Calculated properties

Calculations on LiYSTe (P3m1) with rSCAN yield a cell volume per atom of 26.6 Å3/atom.

With HISS, we obtain for LaAlSeS (Pm) ((001) biaxial strain, ε = -0.8%) (remark: without LO-TO splitting) a maximum zone-center phonon frequency (no LO-TO splitting) of 344 cm-1.

Calculations on BaCu₂AlS₄ (I4̄2m) with HSE12+SOC yield a calculated VBM–CBM gap of 0.00 eV.

Calculations on LaPdZn₂Al (Imm2) with MACE-MPA-0 (machine-learned potential) yield a softest optical mode frequency at q = 0 (negative if unstable) of 69.55 cm-1.